| formula | space group | case | functional | remark | result |
|---|---|---|---|---|---|
| SrTi(BO3)2 | R-3 | electrons | r2SCAN+SOC | - | Seebeck coefficient at 900 K and a carrier concentration of 1e+18 cm⁻³ -865 μV K⁻¹; Seebeck coefficient at 900 K and a carrier concentration of 1e+19 cm⁻³ -666 μV K⁻¹; Seebeck coefficient at 900 K and a carrier concentration of 1e+20 cm⁻³ -468 μV K⁻¹; Seebeck coefficient at 900 K and a carrier concentration of 1e+21 cm⁻³ -274 μV K⁻¹ |
| ilmenite LiNbO3 | - | electron transport | r2SCAN+SOC | - | Seebeck coefficient at 900 K and a carrier concentration of 1e+18 cm⁻³ -870 μV K⁻¹; Seebeck coefficient at 900 K and a carrier concentration of 1e+19 cm⁻³ -671 μV K⁻¹; Seebeck coefficient at 900 K and a carrier concentration of 1e+20 cm⁻³ -473 μV K⁻¹; Seebeck coefficient at 900 K and a carrier concentration of 1e+21 cm⁻³ -274 μV K⁻¹ |
| Bi2Sn4Se7 | C2/m | holes | r2SCAN+SOC | The undoped crystal's own electrons and holes change the coefficient by 10 μV/K or more up to 10²⁰ per cm³ at 300 K, up to 10²⁰ at 600 K and up to 10²¹ at 900 K, and the second set's often at heavier doping and lower temperature too. Those values, of which some even have their sign reversed, hang on the overlap, and on giving electrons and holes the same relaxation time. r2SCAN can close a real gap. HSE06 gives these bands no gap | Seebeck coefficient at 900 K and a carrier concentration of 1e+18 cm⁻³ -42 μV K⁻¹; Seebeck coefficient at 900 K and a carrier concentration of 1e+19 cm⁻³ -40 μV K⁻¹; Seebeck coefficient at 900 K and a carrier concentration of 1e+20 cm⁻³ -25 μV K⁻¹; Seebeck coefficient at 900 K and a carrier concentration of 1e+21 cm⁻³ 61 μV K⁻¹ |
| weberite-type La3TaO7 | Cmcm | holes | HSE06+SOC | - | Seebeck coefficient at 900 K and a carrier concentration of 1e+18 cm⁻³ 757 μV K⁻¹; Seebeck coefficient at 900 K and a carrier concentration of 1e+19 cm⁻³ 559 μV K⁻¹; Seebeck coefficient at 900 K and a carrier concentration of 1e+20 cm⁻³ 362 μV K⁻¹; Seebeck coefficient at 900 K and a carrier concentration of 1e+21 cm⁻³ 173 μV K⁻¹ |
| Al2TeS2 | I4_1md, #109 | hole carriers | r2SCAN+SOC | - | Seebeck coefficient at 900 K and a carrier concentration of 1e+18 cm⁻³ 800 μV K⁻¹; Seebeck coefficient at 900 K and a carrier concentration of 1e+19 cm⁻³ 602 μV K⁻¹; Seebeck coefficient at 900 K and a carrier concentration of 1e+20 cm⁻³ 403 μV K⁻¹; Seebeck coefficient at 900 K and a carrier concentration of 1e+21 cm⁻³ 206 μV K⁻¹ |
| K2CdP2O7 | C2/c, #15 | hole carriers | r2SCAN+SOC | - | Seebeck coefficient at 900 K and a carrier concentration of 1e+18 cm⁻³ 814 μV K⁻¹; Seebeck coefficient at 900 K and a carrier concentration of 1e+19 cm⁻³ 616 μV K⁻¹; Seebeck coefficient at 900 K and a carrier concentration of 1e+20 cm⁻³ 418 μV K⁻¹; Seebeck coefficient at 900 K and a carrier concentration of 1e+21 cm⁻³ 226 μV K⁻¹ |
| Sr3Al3N5 | P-1, #2 | hole carriers | HSE06+SOC | - | Seebeck coefficient at 900 K and a carrier concentration of 1e+18 cm⁻³ 768 μV K⁻¹; Seebeck coefficient at 900 K and a carrier concentration of 1e+19 cm⁻³ 569 μV K⁻¹; Seebeck coefficient at 900 K and a carrier concentration of 1e+20 cm⁻³ 371 μV K⁻¹; Seebeck coefficient at 900 K and a carrier concentration of 1e+21 cm⁻³ 172 μV K⁻¹ |
| SrCaMgAs2 | Cmc21 | holes | HSE06+SOC | - | Seebeck coefficient at 900 K and a carrier concentration of 1e+18 cm⁻³ 573 μV K⁻¹; Seebeck coefficient at 900 K and a carrier concentration of 1e+19 cm⁻³ 377 μV K⁻¹; Seebeck coefficient at 900 K and a carrier concentration of 1e+20 cm⁻³ 199 μV K⁻¹; Seebeck coefficient at 900 K and a carrier concentration of 1e+21 cm⁻³ 88 μV K⁻¹ |
| HfZrO4 | I4_1/a, #88 | hole carriers | r2SCAN+SOC | - | Seebeck coefficient at 900 K and a carrier concentration of 1e+18 cm⁻³ 905 μV K⁻¹; Seebeck coefficient at 900 K and a carrier concentration of 1e+19 cm⁻³ 706 μV K⁻¹; Seebeck coefficient at 900 K and a carrier concentration of 1e+20 cm⁻³ 508 μV K⁻¹; Seebeck coefficient at 900 K and a carrier concentration of 1e+21 cm⁻³ 311 μV K⁻¹ |
| ScInSe2 | R-3m | holes | HSE06+SOC | - | Seebeck coefficient at 900 K and a carrier concentration of 1e+18 cm⁻³ 160 μV K⁻¹; Seebeck coefficient at 900 K and a carrier concentration of 1e+19 cm⁻³ 224 μV K⁻¹; Seebeck coefficient at 900 K and a carrier concentration of 1e+20 cm⁻³ 103 μV K⁻¹ |
| Li2B2Se5 | C2/c, #15 | hole carriers | r2SCAN+SOC | - | Seebeck coefficient at 900 K and a carrier concentration of 1e+18 cm⁻³ 740 μV K⁻¹; Seebeck coefficient at 900 K and a carrier concentration of 1e+19 cm⁻³ 542 μV K⁻¹; Seebeck coefficient at 900 K and a carrier concentration of 1e+20 cm⁻³ 348 μV K⁻¹; Seebeck coefficient at 900 K and a carrier concentration of 1e+21 cm⁻³ 171 μV K⁻¹ |
| BaAgBiTe3 | P2_1/m, #11 | electron transport | r2SCAN+SOC | The undoped crystal's own electrons and holes change the coefficient by 10 μV/K or more up to 10¹⁹ per cm³ at 600 K and up to 10²⁰ at 900 K, and the second set's often at heavier doping and lower temperature too. Those values hang on the gap, and on giving electrons and holes the same relaxation time. r2SCAN usually makes a gap too narrow. HSE06 gives these bands a gap of 0.54 eV | Seebeck coefficient at 900 K and a carrier concentration of 1e+18 cm⁻³ -120 μV K⁻¹; Seebeck coefficient at 900 K and a carrier concentration of 1e+19 cm⁻³ -147 μV K⁻¹; Seebeck coefficient at 900 K and a carrier concentration of 1e+20 cm⁻³ -148 μV K⁻¹; Seebeck coefficient at 900 K and a carrier concentration of 1e+21 cm⁻³ -31 μV K⁻¹ |
| Ba2MgB6O12 | R-3, #148 | hole carriers | r2SCAN+SOC | - | Seebeck coefficient at 900 K and a carrier concentration of 1e+18 cm⁻³ 800 μV K⁻¹; Seebeck coefficient at 900 K and a carrier concentration of 1e+19 cm⁻³ 602 μV K⁻¹; Seebeck coefficient at 900 K and a carrier concentration of 1e+20 cm⁻³ 403 μV K⁻¹; Seebeck coefficient at 900 K and a carrier concentration of 1e+21 cm⁻³ 203 μV K⁻¹ |
| CaF2 | Fm-3m, #225 | hole carriers | r2SCAN+SOC | - | Seebeck coefficient at 900 K and a carrier concentration of 1e+18 cm⁻³ 920 μV K⁻¹; Seebeck coefficient at 900 K and a carrier concentration of 1e+19 cm⁻³ 722 μV K⁻¹; Seebeck coefficient at 900 K and a carrier concentration of 1e+20 cm⁻³ 524 μV K⁻¹; Seebeck coefficient at 900 K and a carrier concentration of 1e+21 cm⁻³ 330 μV K⁻¹ |
| CaMg2WN4 | Pmn2_1, #31 | hole carriers | HSE06+SOC | - | Seebeck coefficient at 900 K and a carrier concentration of 1e+18 cm⁻³ 863 μV K⁻¹; Seebeck coefficient at 900 K and a carrier concentration of 1e+19 cm⁻³ 665 μV K⁻¹; Seebeck coefficient at 900 K and a carrier concentration of 1e+20 cm⁻³ 467 μV K⁻¹; Seebeck coefficient at 900 K and a carrier concentration of 1e+21 cm⁻³ 269 μV K⁻¹ |
| Li2ZrF6 | C2/c, #15 | hole carriers | HSE06+SOC | The holes are so heavy that they may hop rather than move in bands, which the calculation assumes | Seebeck coefficient at 900 K and a carrier concentration of 1e+18 cm⁻³ 872 μV K⁻¹; Seebeck coefficient at 900 K and a carrier concentration of 1e+19 cm⁻³ 674 μV K⁻¹; Seebeck coefficient at 900 K and a carrier concentration of 1e+20 cm⁻³ 476 μV K⁻¹; Seebeck coefficient at 900 K and a carrier concentration of 1e+21 cm⁻³ 279 μV K⁻¹ |